DFT results

r²SCAN+rVV10 run on Pt(111)/w-AlN(0001)/Pt(111) capacitor in short circuit, 8 cation planes thick, fcc Pt strained to fit the film, single domain, with 1/3 O added for each outermost cation at its top interface, polarized away from the top interface, at the interface that the polarization points away from (remark: not checked against measurements; an electrode reconstructed; an interface reacted) finished: largest outward offset of the film's O from its terminal cation layer = 0.33 Å